Simulation summary

Task: estimate the harmonic transition-state theory on rev-vdW-DF2 result for Si3H8* → SiH3SiHSiH3* + H* on F-precovered, Si-terminated Mo3Si(110) (14.8 F/nm²) (1.35 nm² cell) (remark: this method missed its lab check on clean surfaces' barriers; the surface itself rearranges; the layer rearranges into a lower form than its reference; it may split as it lands; counts from the reactant's rearranged layer; may include a further rebuilding of the surface).
Answer: log10 k_fwd (s⁻¹) at 200 °C -0.3, log10 k_fwd (s⁻¹) at 300 °C 1.6 and log10 k_fwd (s⁻¹) at 400 °C 3.0

Task: estimate the DFT-HSE06 result for O-deficient site (V_O) with added N close to the a-Al2O3/a-InGaZn4O7 interface (6.4 Å into the amorphous InGaZn4O7 from interface 1) (remark: one site in one model; a metastable level; includes a wider rearrangement of the stack; this method missed its lab check).
Answer: E(+4/+3) − EV, with EV of amorphous InGaZn4O7 1.19 eV and E(+3/+2) − EV, with EV of amorphous InGaZn4O7 1.21 eV

Task: estimate the DFT-r2SCAN result for the point defect Cr_Ga in gallium antimonide-I (net spin 3 μB at charge 0 and 4 μB at charge -1) (remark: may be a broken-symmetry spin state; such values missed their lab check).
Answer: emission linewidth at 0 K for hole capture by the -1 charge state 0.06 eV

Task: estimate the PBEsol on HSE06 geometries result for Mg_Ga-Mg_Ga in wurtzite gallium nitride (charge -1, spin 1/2, about Cs symmetry, nucleus: Mg with 4 N at 2.01 to 2.10 Å, part of the defect, 2.1 Å from the atom with the most spin).
Answer: ²⁵Mg quadrupolar coupling constant CQ 7.49 MHz and Voronoi spin population of the atom 0.010 electrons

Q: What does HISS give for interstitial H near the interface of non-crystalline SiO2 on β-Ga2O3(010) (2.1 Å into the β-Ga2O3 from interface 2, bonded to 1 O at charge +1, bonded to 1 O at charge -1) (remark: one site in one model; the H stays a proton, with its electrons on the stack's own atoms; the same calculation in HSE06 missed its lab check)?
A: The ε(+1/-1) above the β-Ga2O3 valence band maximum is 5.13 eV.

Q: What does r2SCAN ΔSCF give for an added C atom (bonded to 1 Al at 1.89 Å and 4 Mo at 2.01 to 2.34 Å; 0.9 Å outside the electrode's outer plane) at C on O's site (0.9 Å outside the electrode's outer plane) in a stack of Mo(110)/a-Al2O3/Mo(110) MIM structure with 6.2 added oxygen atoms per nm² (remark: atoms' shifts narrowly missed their lab check; one small model of the interface; the stack has a lower, rebuilt form; includes a wider rearrangement of the stack; atoms move off their sites; the oxide's binding energies are probably too high)?
A: The C 1s core-electron binding energy (CEBE) from the Fermi level, with one-line calibration to experiment is 282.12 eV.

Task: estimate the HISS result for a near-interface V_Si at the polar faces of 4H-SiC under nitrided SiO2 (3.8 Å into the 4H-SiC from interface 2, the C face, (000-1), of 4H-SiC against nitrided SiO2, at a site bonded to 4 C) (remark: one site in one model; the defect moves or rebonds away from this site; the same calculation in HSE06 missed its lab check).
Answer: effective correlation energy U_eff at charge state -1 0.94 eV

Task: estimate the optB88-vdW//rev-vdW-DF2 result for the reaction H2* → 2 H* on Mo(321) precovered with 7.2 Cl per nm² (1.11 nm² cell) (remark: the same calculation in rev-vdW-DF2 missed its lab check on clean surfaces' barriers).
Answer: activation energy from the adsorbed reactant 0.15 eV, reverse Ea relative to isolated adsorbed products 1.02 eV, saddle-point energy with respect to the gaseous reactant -0.03 eV and difference in gas-referenced transition-state energy between the covered and clean surfaces (covered − clean) 0.32 eV